Calculated properties

Q: What does PBE+D3(BJ) give for ZnB2I8 (space group P-3m1)?
A: The directional harmonic mean hole mass ⟨1/m_h*⟩⁻¹ is 1.206 m0.

Q: What does PBE+D3(BJ) give for trigonal Mo2Nb2Se7Te (space group P3m1)?
A: The formation enthalpy is -0.7 eV per atom.

Q: What does PET-OMat-S (machine-learned potential) give for tetragonal Ru6TaW (space group P4/mmm)?
A: The mean atomic volume is 15 Å³ per atom.

Q: What does DFT (PBE) give for orthorhombic AlCuIn (space group Amm2)?
A: The largest Cu–ligand distance in the first coordination shell is 2.813 Å.

Task: estimate the DFT (PBE) result for rhombohedral As2PbSi (space group R3m) (remark: doubtful: it includes the strain energy of another functional's geometry).
Answer: formation enthalpy 0.1 eV per atom

Task: estimate the DFT-LDA result for tetragonal ZrGeO4 (zirconium orthogermanate) (space group I-4m2) (-1.5% isotropic strain within the (110) plane).
Answer: theoretical VBM–CBM gap 3.3 eV

Task: estimate the SevenNet-0 (machine-learned potential) result for cubic GaBi (gallium bismide) (space group F-43m) (in the unit cell of GaSb).
Answer: aggregate compressional wave velocity V_P 3.079 km s⁻¹, speed of sound (shear waves, polycrystal) 1.166 km s⁻¹ and θ_D^el 126.6 K

Task: estimate the DFT (PBE) result for tetragonal BaO6SrZr2 (space group P4/mmm).
Answer: ΔE relative to Amm2 -0.07 meV/atom